DFT results

According to r2SCAN, Hg3AsS4Cl [P6_3mc, #186] has a closest As–S contact distance of 2.28 Å, a closest Hg–S contact distance of 2.47 Å and a closest Hg–Cl contact distance of 2.95 Å.
At the r2SCAN+U+rVV10 level, Cs3TlCo2Br8 [P-3m1, #164] shows a closest Co–Br contact distance of 2.36 Å, a closest Tl–Br contact distance of 3.12 Å and a closest Cs–Br contact distance of 3.45 Å.
According to r2SCAN, Lu2GaSbO7 [Imma, #74] has a closest Sb–O contact distance of 1.96 Å, a closest Ga–O contact distance of 1.97 Å and a closest Lu–O contact distance of 2.16 Å.
According to r2SCAN, Ba8InSn2 [Immm, #71] has a closest Ba–Ba contact distance of 3.57 Å, a closest Ba–Sn contact distance of 3.66 Å and a closest Ba–In contact distance of 3.81 Å.